DFT results

formula & space group & functional & elastic constant C46 [GPa] \\
\hline
monoclinic Cu2Ni5La4 & #10 & DFT-r2SCAN & 2.8 \\